DFT results

Formula; Space group; Case; Theory; Volume [Å³ per atom]
YAl4N5; R-3m; -; SevenNet-0 (machine-learned potential); 9.8
SrGa3; Pm-3m; -; DFT-PBE; 23.3
Ga2AlN3; P3m1; +1.5% (0001) biaxial strain; MACE-MPA-0+D3(BJ) (machine-learned potential); 11.3
ordered AlAs0.5Sb0.5; R3m; +0.75% (0001) biaxial strain; MACE-MPA-0 (machine-learned potential); 26.6